Calculated properties

Calculations on Sc3Mo8N16 (R-3m) with r2SCAN yield a computed band gap of 0.0 eV.